Simulation summary

| formula | symmetry | system | method | remark | result |
|---|---|---|---|---|---|
| tetragonal SnNi3 | I4/mmm | - | rVV10 | - | DOS within ~0.2 eV of E_F 0.624 states/eV per atom; ⟨v_F⟩ 4.070 10⁵ m/s |
| tetragonal ordered SrIn0.5Ga1.5Ag2 | P-4m2 | - | MS0 | - | DOS within ~0.2 eV of E_F 0.438 states/eV per atom |
| monoclinic NbWVS6 | Cm | - | r2SCAN+D3(BJ) | - | DOS within ~0.2 eV of E_F 0.394 states/eV per atom |
| monoclinic PdSiS4 | P2/m | - | DFT-LDA | - | DOS within ~0.2 eV of E_F 0.087 states/eV per atom |
| hexagonal CoCrGe | P-62m | - | DFT (PBEsol) | - | DOS within ~0.2 eV of E_F 0.977 states/eV per atom; isotropic shear modulus μ (Hill approximation) 84.80 GPa; modulus of elasticity (Hill average) 221.4 GPa; C11 294.6 GPa; C12 132.1 GPa; C13 136.8 GPa |
| AuCd-type IrMo | - | - | WC | - | DOS within ~0.2 eV of E_F 0.679 states/eV per atom; ⟨v_F⟩ 5.423 10⁵ m/s |
| tetragonal GaZnCo2Pt2Hf2 | P-4m2 | at a pressure of 1.5 GPa | DFT (PBEsol) | - | DOS within ~0.2 eV of E_F 0.649 states/eV per atom; spin polarization near E_F -20.69 %; maximum site-projected spin moment 0.950 μ_B |
| monoclinic PtPd2C2 | C2 | -4.5% biaxial strain in (010), no Poisson relaxation | r2SCAN meta-GGA | - | DOS within ~0.2 eV of E_F 0.364 states/eV per atom; mean in-plane normal stress in the tension-positive convention -25.09 GPa |
| Ni2MoS2Se4 | P3m1 | on the lattice of V2MoS2Se4 | r2SCAN+rVV10 | - | DOS within ~0.2 eV of E_F 0.432 states/eV per atom |
| RuRhNiAg | Cmm2 | - | DFT (PBEsol) | - | DOS within ~0.2 eV of E_F 1.459 states/eV per atom; ⟨v_F⟩ 2.552 10⁵ m/s |
| orthorhombic FeMnGe | Pmmn | (001) biaxial strain, ε = +0.8% | DFT (PBEsol) | - | DOS within ~0.2 eV of E_F 0.598 states/eV per atom; spin polarization near E_F -43.67 %; maximum site-projected spin moment 2.745 μ_B; magnetocrystalline anisotropy energy E_MCA (positive favors an easy axis) -0.065 meV atom⁻¹; magnetocrystalline anisotropy energy per unit volume (positive values favor an easy axis) -0.821 MJ/m³; orbital contribution to the magnetic moment of the most magnetic element 0.028 μ_B |
| rhombohedral Al4NAs2Sb | R3m | - | DFT (PBEsol) | doubtful: differences from other cells or methods may come from unequal k-meshes, smearings or other settings | DOS within ~0.2 eV of E_F 0.114 states/eV per atom |
| hexagonal MgBa5 | P-62m | - | r2SCAN meta-GGA | - | DOS within ~0.2 eV of E_F 1.307 states/eV per atom; isotropic shear modulus μ (Hill approximation) 2.52 GPa; modulus of elasticity (Hill average) 6.89 GPa; ΔE (vs. C2/m phase) 51.89 meV atom⁻¹; Poisson's ratio from the Hill-averaged bulk and shear moduli 0.364 |
| ThPb | P4/mmm | - | r2SCAN meta-GGA | - | DOS within ~0.2 eV of E_F 0.642 states/eV per atom; ⟨v_F⟩ 4.664 10⁵ m/s |
| orthorhombic Cr2Nb2TaN5 | Imm2 | - | DFT (PBEsol) | - | DOS within ~0.2 eV of E_F 0.491 states/eV per atom; spin polarization near E_F 13.56 %; maximum site-projected spin moment 2.191 μ_B |
| tetragonal PtLiBa | P4/nmm | - | HSE06 hybrid DFT | doubtful | DOS within ~0.2 eV of E_F 0.376 states/eV per atom |
| SrPd2Si2 | P4/nmm | - | SCAN+rVV10 | - | DOS within ~0.2 eV of E_F 0.441 states/eV per atom |
| tetragonal Fe5ZrSc4 | P4/mmm | - | AM05 | - | DOS within ~0.2 eV of E_F 1.577 states/eV per atom; spin polarization near E_F -62.35 %; maximum site-projected spin moment 2.106 μ_B |
| monoclinic Ti2TaS2Se4 | Cm | (001) biaxial strain, ε = -0.5% | HSEsol | - | DOS within ~0.2 eV of E_F 0.332 states/eV per atom |
| Ti2Mo5 | I4/mmm | - | HSE06 hybrid DFT | - | DOS within ~0.2 eV of E_F 0.694 states/eV per atom |
| TaNi2Zn3 | P4/mmm | - | DFT (PBEsol) | - | DOS within ~0.2 eV of E_F 0.493 states/eV per atom |
| RuCu4Ag4 | I4/mmm | - | r2SCAN+rVV10 | - | DOS within ~0.2 eV of E_F 0.436 states/eV per atom; spin polarization near E_F -37.24 %; maximum site-projected spin moment 1.504 μ_B |
| tetragonal V2C | I4/mcm | at the lattice parameters of V2B | r2SCAN meta-GGA | - | DOS within ~0.2 eV of E_F 0.519 states/eV per atom |
| Ru7Co | Fm-3m | - | HSE12 | - | DOS within ~0.2 eV of E_F 0.718 states/eV per atom |